When C16H17NO (P2_1, monoclinic) is calculated with r²SCAN+rVV10 shifted to the HSE06 gap, the refractive index extrapolated to infinite wavelength is 1.74, the electronic dielectric constant is 3.02, the optical constant n at 589 nm is 1.77, the long-wavelength Δn is 0.076, the birefringence value (Δn) at λ = 589 nm is 0.083 and the Vd is 30.
We ran r²SCAN+rVV10 on NaAu(CN3S2)2·3H2O (P-1, triclinic) and found that its theoretical smallest direct gap is 2.53 eV and its theoretical SOC-corrected band gap is 2.06 eV.